Calculated properties

At the r²SCAN level, ThCr2Si2-type Co2BaAs2 in I4/mmm, no. 139 shows a g(EF) of 0.59 per eV per atom.
At the HSE level, CeCuF5 in C2/c shows a largest absolute integrated magnetization in any Ce atomic sphere of 0.93 Bohr magnetons and a largest absolute integrated magnetization in any Cu atomic sphere of 0.84 Bohr magnetons.